Simulation summary

Sc2SnAs [R-3m], neutral scandium on the arsenic site (Sc_As), 28-atom supercell, elemental reference states
functional: PBEsol
formation energy: 5.52 eV

PdNiSn4 [P4/mmm], (101) surface, slab thickness = 14.6 Å
functional: r2SCAN
surface energy: 0.60 J/m²

MoW2Pt6Cu3 [Cmmm]
functional: PET-OMat-S (machine-learned potential)
shear modulus (Hill average): 91.62 GPa
Young's modulus (Hill average): 240.0 GPa
highest zone-centre vibration of the computed cell: 210.8 cm⁻¹
energy of mixing from WPt2Cu and MoPt2Cu in the P4/mmm structure: -2.058 meV/atom
Poisson's ratio (Hill average): 0.310
longitudinal speed of sound in a polycrystal: 4.396 km/s

CuInGa3 [P21/m], (010) surface, slab thickness = 3.9 Å
functional: r2SCAN+SOC
work function: 4.34 eV

Ca3PdIn3Ge2 [P-62m]
functional: PET-OMat-S (machine-learned potential)
lowest optical phonon at the zone centre (negative if imaginary): 80.19 cm⁻¹

BaMo3Se3 [P63/m], (0001) surface, 11.2 Å film
functional: HISS
calculated band gap: 0.00 eV

Zr2Co2Al [P4/mbm]
functional: SOGGA
remark: doubtful: it includes the strain energy of another functional's geometry
formation energy: -0.43 eV per atom

K2TeI3Br [Fmm2]
functional: r2SCAN
bulk modulus: 10 GPa

Ba2TiSe4 [I4/mmm], (100) surface, slab thickness = 4.9 Å
functional: optB88-vdW
ionization potential: 4.66 eV

Ti2NbB4 [Immm], substitutional tin on the niobium site (Sn_Nb), substituted fraction x = 1/5
functional: PBEsol
density of states within about 0.4 eV of the Fermi level: 0.296 states/eV per atom

Ag4SbSe4 [C2/m], (110) surface, slab thickness = 11.0 Å
functional: PBEsol
mean distance to the nearest neighbour: 2.547 Å
distance between the film's outermost nuclei: 10.89 Å
shortest distance between two atoms: 2.495 Å

ScRuGa3 [Pm-3m], substitutional cadmium on the gallium site (Cd_Ga) (14-fold site), substituted fraction x = 1/18
functional: PBEsol
substitution energy: 0.25 eV